{"compound": "Rh2Sn3Pb", "space_group": "Fmm2", "system": "at p = 6 GPa", "method": "r²SCAN", "remark": "without LO-TO splitting", "top optical phonon [cm-1]": 238}